DFT results

Within r2SCAN+SOC, the Ta-Ti-V-Cu compound TaTi3V6Cu2 in R3m, rhombohedral (remark: doubtful: it includes the strain energy of another functional's geometry) is found to have an energy of mixing from Ti2V3Cu and Ta2V3Cu in the R-3m structure of 3.640 meV/atom.